Computed values

Within r2SCAN + spin-orbit coupling, MnPdAs [P-62m] is found to have a magnetic anisotropy constant of -0.19 MJ/m³ and a magnetic anisotropy energy of -0.057 meV per magnetic atom.

B2Fe2Ta [I4/mmm] was studied in r2SCAN + spin-orbit coupling, where its magnetic anisotropy constant equals -0.37 MJ/m³ and its magnetic anisotropy energy equals -0.058 meV per magnetic atom.

MoPd12Sn3 [P4/mmm] was studied in r2SCAN + spin-orbit coupling, where its magnetic anisotropy constant equals 0.23 MJ/m³ and its magnetic anisotropy energy equals 0.37 meV per magnetic atom.

F6LiSrV [P312] was studied in r2SCAN + spin-orbit coupling, where its magnetic anisotropy constant equals -0.20 MJ/m³ and its magnetic anisotropy energy equals -0.15 meV per magnetic atom.